hybrid DFT (HSE06) predicts that In8Ga8Al16O47Te in P1 has a calculated band gap in the presence of spin-orbit coupling of 2.88 eV, a crystal density of 4.82 g cm⁻³ and an energy relative to competing phases of 128 meV atom⁻¹.

hybrid DFT (HSE06) predicts that Mg9HgAl4Se16 in C2 has a calculated band gap in the presence of spin-orbit coupling of 2.72 eV.

B3LYP gives TlRh15(BO3)16 in R-3 a calculated band gap in the presence of spin-orbit coupling of 3.24 eV, a crystal density of 5.96 g cm⁻³ and an energy relative to competing phases of 15 meV atom⁻¹.

hybrid DFT (HSE06) predicts that Ag6BiSbS8 in P-42m has a calculated band gap in the presence of spin-orbit coupling of 0.27 eV.